First-principles data

SiTe [R-3m, rhombohedral] by r2SCAN+rVV10 → atomic volume 25.9 Å³ per atom
Sr4Fe3O10 [I4/mmm] by r2SCAN+U → theoretical electronic band gap 0.00 eV
ordered Mg0.5Hg0.5F2 [P21/c, monoclinic] by HSE06 → theoretical electronic band gap 4.25 eV
TaBeGa [C2/m, monoclinic] by r2SCAN → enthalpy of formation -0.34 eV/atom
AlB2-type ScB2 [P6/mmm] by r2SCAN → lowest Γ-point optical vibrational wavenumber 419 cm-1, highest Γ-point phonon frequency without LO–TO splitting 759 cm-1
WC-type RuB by r2SCAN → atomic volume 10.1 Å³ per atom
K2GeSe3 [P-1, triclinic] by r2SCAN → mass density 3.37 g/cm³, decomposition energy ΔEd (compound minus competing phases) -14 meV/atom, cohesive energy per atom 3.21 eV/atom [lab value: density 3.48 g/cm³ (triclinic, directly measured density)]
tetragonal Cr2B(312) surface, no spin by r2SCAN → E_surf 3.79 J/m^2